First-principles data

## Al2 Co1 Cu1 in #123
DFT (PBEsol) results
density of states N(E) averaged over approximately E$_{F}$ ± 0.2 eV: 0.461 states/eV per atom
average electron speed at the Fermi level: 4.874 10⁵ m/s
degree of spin polarisation around E$_{F}$: 1.73 %
max. atomic spin moment m$_{s}$: 0.369 Bohr magnetons

## WMoN2 in P63/mmc, -0.75% biaxial strain in the (0001) plane
DFT (PBE) results
density of states N(E) averaged over approximately E$_{F}$ ± 0.2 eV: 0.355 states/eV per atom
strain energy per atom: 2.500 meV/atom
average in-plane stress (tensile positive): -5.589 GPa